{"compound": "OV (q = 0) in zinc-blende SiC with one Sn cap atom and strain components (+1.6%, +1.2%, −1.2%)", "method": "r²SCAN", "zero-phonon transition energy [eV]": 1.268, "S (Huang-Rhys factor)": 1.51}
{"compound": "ClV⁺ center in 3C-SiC under (−0.28, −0.28, +0.14)% strain", "method": "r²SCAN", "zero-phonon transition energy [eV]": 1.122, "S (Huang-Rhys factor)": 3.77, "projection of the Stark dipole onto the z axis [D]": -2.68}